Simulation summary

the reaction MoOCl4* → MoCl4* + O* on Mo(110) precovered with 10.7 CO per nm², 1.12 nm² cell by optB88-vdW//rev-vdW-DF2 (remark: this method puts whole depositions too far uphill; a pose with a barely broken bond is lower; an adsorbed state may be short-lived; it may split as it lands; a ligand has nearly left the adsorbed molecule) -> reaction energy E_rxn, non-interacting separate adsorbates -1.34 eV
amorphous In-Ga oxide (In:Ga = 2:1), In atom (bonded to 5 O; to 6 O without the defect; 2.54 Å from the defect) at an O vacancy holding one H (charge +1; as H on metal; the missing O was bonded to 4 In; nearest metals In at 2.1 Å, In at 2.1 Å, In at 2.4 Å, In at 2.5 Å and Ga at 3.4 Å) by HSE06 on r²SCAN geometries (remark: such values missed their lab check, which had only other elements; a learned potential made the glass) -> indium-115 quadrupolar coupling C_Q 335 MHz
the gas-phase ligand exchange Mo(N(CH3)2)4 + AlCl3 → Mo(N(CH3)2)3Cl + Al(N(CH3)2)Cl2 by PBE0-D3(BJ)//ωB97X-D3(BJ) (remark: not checked against measurements) -> heat of reaction ΔH at 298 K -13.5 kJ/mol
transition state of the gas-phase reaction CoCp(CO)2 + SiF(OSiH3)3 → CoF(CO)2 + Si(OSiH3)3(cyclo[CHCHCHCHCH]), singlet path, step 2 of 2; second reactant: a molecular model of a fluoride; surface modeled: silica by ωB97X-D3(BJ) (remark: another of the model's groups binds in the highest saddle, which may lie too low) -> imaginary frequency magnitude 48 1/cm, overall charge on the first reactant's atoms by Hirshfeld (stockholder) partitioning 0.42 e